- NbCo2 [Fd-3m], +1% biaxial strain in the (111) plane: DFT (PBE) near-Fermi-level density of states (DOS, window half-width ≈ 0.2 eV) 1.587 states/eV per atom
- strontium ruthenium tin oxide Sr2RuSnO6 [No. 87]: DFT (PBE) near-Fermi-level density of states (DOS, window half-width ≈ 0.2 eV) 0.422 states/eV per atom, spin polarisation in the vicinity of the Fermi level -99.66 %, largest on-site spin moment 1.412 μB